- MgAgAs-type hafnium nickel tin: r²SCAN 5d-projected electron count per Hf site in the occupied bands 3.1, normalized first moment of the occupied Hf 5d projected density of states about the VBM -2.17 eV, 3d-projected electron count per Ni site in the occupied bands 8.8, normalized first moment of the occupied Ni 3d projected density of states about the VBM -2.16 eV, 5s-projected electron count per Sn site in the occupied bands 1.3, normalized first moment of the occupied Sn 5s projected density of states about the VBM -7.86 eV
- Ga2Pt3Y [P6/mmm]: r²SCAN computed E_g (with SOC) 0.00 eV
- CaNiPtGe2 [I-4m2]: r²SCAN ⟨V_Bader⟩(Ca) 13.4 Å^3, ⟨V_Bader⟩(Ni) 14.6 Å^3, ⟨V_Bader⟩(Pt) 23.0 Å^3, ⟨V_Bader⟩(Ge) 18.6 Å^3
- AlMg6Y [Amm2]: r²SCAN (remark: elastically unstable) single-crystal elastic constant C44 -31.6 GPa, single-crystal elastic constant C55 22.0 GPa, single-crystal elastic constant C66 9.6 GPa
- Ba2Ga2Rh [C2/m]: r²SCAN hyperbolic window width 0.00 eV, interband ε_2 averaged over 800–2500 nm 32
- AuBr2Cl2K2 [Fmmm]: r²SCAN+rVV10 3p-projected electron count per Cl site in the occupied bands 5.6, normalized first moment of the occupied Cl 3p projected density of states about the VBM -3.39 eV
- Ce2N2Te [I4/mmm]: r²SCAN shifted to the HSE06 gap long-wavelength limit of the optical refractive index n_∞ 3.46, high-frequency dielectric constant ε_∞ 11.9, index of refraction n for 589 nm light 4.01, zero-frequency electronic birefringence Δn(0) 0.283, birefringence at 589 nm 0.145, direct absorption onset at α = 1 μm⁻¹ 1.53 eV
- ThFe4P12 [Im-3]: r²SCAN compression modulus 171 GPa
- In7Mg3 [C2/m]: r²SCAN color coordinate L* 96, color coordinate a* 0.00, CIE 1976 b* coordinate 0.00, colour coordinate C* (CIELAB) 0.00
- Au2Pd8Y [C2/m]: r²SCAN Y 4d partial density of states at the Fermi level per eV per Y atom 0.13, Pd 4d partial density of states at the Fermi level per eV per Pd atom 0.72, Au 5d partial density of states at the Fermi level per eV per Au atom 0.18
- GaInZnZr [Pmmm]: r²SCAN gallium electric field gradient (V_zz) 9.26 ×10²¹ V/m², EFG asymmetry parameter η at the Ga site 0.16, absolute value of eQV_zz/h at the gallium nucleus 38.3 MHz, highest zero-field quadrupole resonance frequency of the Ga nuclei 19.2 MHz
- C26H28CoN4O12 [P-1]: r²SCAN+rVV10 magnetic moment per atom 0.0 μB/atom
- Ni4PdY [F-43m]: r²SCAN mean atoms-in-molecules (AIM) charge on Y 1.68 e, mean atoms-in-molecules (AIM) charge on Ni -0.28 e, mean atoms-in-molecules (AIM) charge on Pd -0.56 e
- F6MnTl2Zn [Fm-3m]: r²SCAN+U thallium electric field gradient (V_zz) 0.00 ×10²¹ V/m², zinc electric field gradient (V_zz) 0.005 ×10²¹ V/m², EFG asymmetry parameter η at the Zn site 0.00, absolute value of eQV_zz/h at the zinc nucleus 0.015 MHz, highest zero-field quadrupole resonance frequency of the Zn nuclei 0.004 MHz, manganese electric field gradient (V_zz) 0.011 ×10²¹ V/m²
- GaLiO8Se2 [C2/m]: r²SCAN shifted to the HSE06 gap long-wavelength limit of the optical refractive index n_∞ 1.77, high-frequency dielectric constant ε_∞ 3.15, index of refraction n for 589 nm light 1.80, zero-frequency electronic birefringence Δn(0) 0.036, birefringence at 589 nm 0.037, V-number 47
- PdPt2Sr8 [C2/m]: r²SCAN computed E_g (with SOC) 0.00 eV
- Sr2CaPt9 [R-3m]: r²SCAN interband part of Im ε(ω) at a photon energy of 0.5 eV 70, interband part of Im ε(ω) at a photon energy of 0.75 eV 46, interband part of Im ε(ω) at a photon energy of 1 eV 49, interband part of Im ε(ω) at a photon energy of 1.25 eV 37, interband part of Im ε(ω) at a photon energy of 1.5 eV 37, interband part of Im ε(ω) at a photon energy of 2 eV 21
- CeMgNa2Se4 [P2/m]: r²SCAN+rVV10 shifted to the HSE06 gap computed energy difference ΔE (absorption onset minus band gap) 0.15 eV, direct absorption onset at α = 10 μm⁻¹ 2.41 eV, α_dir(589 nm) 4.9 per μm, theoretical maximum power conversion efficiency of a 0.5 μm thick solar cell from direct absorption 21.3 %
- Zr3Mn2Ag [P4/mmm]: r²SCAN single-crystal elastic constant C11 147 GPa, single-crystal elastic constant C12 38.0 GPa, single-crystal elastic constant C13 80.9 GPa, single-crystal elastic constant C33 110 GPa, single-crystal elastic constant C44 61.9 GPa, single-crystal elastic constant C66 31.1 GPa
- BaCd4Pt2 [P42/mnm]: r²SCAN reflectance at 450 nm 50 %, reflectance at 550 nm 55 %, reflectance at 633 nm 65 %, reflectance at 650 nm 64 %
- AlNi9Sb2 [P4/mmm]: r²SCAN aluminum electric field gradient (V_zz) -0.09 ×10²¹ V/m², EFG asymmetry parameter η at the Al site 0.00, absolute value of eQV_zz/h at the aluminum nucleus 0.329 MHz, highest zero-field quadrupole resonance frequency of the Al nuclei 0.099 MHz, antimony electric field gradient (V_zz) 2.40 ×10²¹ V/m², EFG asymmetry parameter η at the Sb site 0.00
- AuIr4La2Sb3 [P-4m2]: r²SCAN ρλ figure of merit along the worst transport axis 66.1 ×10⁻¹⁶ Ω m²
- Ba2Ge3Zn6 [P-62m]: r²SCAN C_abs/V of a small sphere in water (400–700 nm) 9.8 μm²/μm³, C_abs/V of a small sphere in water (700–1350 nm) 3.9 μm²/μm³
- Ba2SSe [R-3m]: r²SCAN+rVV10 shifted to the HSE06 gap long-wavelength limit of the optical refractive index n_∞ 2.15, high-frequency dielectric constant ε_∞ 4.60, index of refraction n for 589 nm light 2.26, zero-frequency electronic birefringence Δn(0) 0.002, birefringence at 589 nm 0.001, V-number 12